r²SCAN run on Ba2Cu2SeSF2 in P4mm finished: bulk elastic modulus = 63 GPa
r²SCAN run on CaLa4Y in P4/mmm finished: bulk elastic modulus = 24 GPa